Calculations on Na2Tl (C222_1, #20) (r2SCAN structure, axes a < c < b) with HSE (remark: its Fermi surface is small, so slight doping could change this greatly) yield a ⟨vF⟩ of 3.81 ×10⁵ m/s.